First-principles data

Compound & Symmetry & Theory & Result & measured \\
\hline
Ca4SnBi4 & R3m & r²SCAN & mass density 6.13 g/cm^3; E_coh 3.07 eV/atom; electronic density of states at the Fermi level N(EF) 0.171 per eV per atom & - \\
Zr2TiN4 & Pnma & r²SCAN & mass density 6.00 g/cm^3; E_compound − E_competing phases 45 meV/atom; E_coh 6.76 eV/atom & - \\
TlInO2 & I-42d & r²SCAN & mass density 7.73 g/cm^3; E_compound − E_competing phases 174 meV/atom; E_coh 3.78 eV/atom & - \\
CrAu7Bi & Amm2 & r²SCAN & mass density 15.89 g/cm^3; E_compound − E_competing phases 36 meV/atom; E_coh 3.31 eV/atom; electronic density of states at the Fermi level N(EF) 0.36 per eV per atom & - \\
Pb2F3 & P21/m & r2SCAN+rVV10 & mass density 9.03 g/cm^3; E_compound − E_competing phases 33 meV/atom; E_coh 4.07 eV/atom; electronic density of states at the Fermi level N(EF) 0.04 per eV per atom & - \\
orthorhombic Y2TiO5 & Pnma & r²SCAN & mass density 4.74 g/cm^3; E_coh 7.13 eV/atom & - \\
GdMo5O8 & P21/c & r2SCAN+U & mass density 7.15 g/cm^3; E_compound − E_competing phases 200 meV/atom & - \\
Cr3CN2 & Immm & r²SCAN & mass density 6.09 g/cm^3; E_compound − E_competing phases 106 meV/atom; E_coh 5.08 eV/atom; electronic density of states at the Fermi level N(EF) 0.54 per eV per atom & - \\
LaBi2ScO6 & Pc & r2SCAN+rVV10 & mass density 7.83 g/cm^3; E_compound − E_competing phases 75 meV/atom; E_coh 5.61 eV/atom & - \\
AgZnGaSe3 & Cm & r2SCAN+rVV10 & mass density 5.58 g/cm^3; E_compound − E_competing phases 21 meV/atom; E_coh 3.26 eV/atom & - \\
YTiO3 & Cc & r2SCAN+U & mass density 5.04 g/cm^3; E_compound − E_competing phases 51 meV/atom & - \\
HoMnFeGeC & C2/m & r²SCAN & mass density 8.35 g/cm^3; E_compound − E_competing phases 54 meV/atom; electronic density of states at the Fermi level N(EF) 0.40 per eV per atom & - \\
MgSc3GeN5 & P-1 & r²SCAN & mass density 4.51 g/cm^3; E_compound − E_competing phases 199 meV/atom; E_coh 5.56 eV/atom & - \\
TcNi2B2 & Pnnm & r²SCAN & mass density 8.51 g/cm^3; E_compound − E_competing phases 56 meV/atom; E_coh 5.87 eV/atom; electronic density of states at the Fermi level N(EF) 0.69 per eV per atom & - \\
Ca2SnS4 & Pbam & r2SCAN+rVV10 & mass density 3.44 g/cm^3; E_compound − E_competing phases 17 meV/atom; E_coh 4.51 eV/atom & Ca2SnS4 (orthorhombic, Pnma): density = 2.9256 g/cm³ (calculated from X-ray cell) \\
Mn2PtAl & P63/mmc & r²SCAN & mass density 9.32 g/cm^3; E_compound − E_competing phases 71 meV/atom; E_coh 4.49 eV/atom; electronic density of states at the Fermi level N(EF) 0.46 per eV per atom & - \\